First-principles data

With LDA, we obtain for a (111) film of NiSi2 (about 9 Å thick, with W for the outermost Si) a net magnetization of 0.00 μB/atom.

With rev-vdW-DF2, we obtain for HfNbTi2O8 (P422, #89) (remark: doubtful: a missing or small moment may come from starting with too little spin, or none) a net magnetization of 0.03 μB/atom.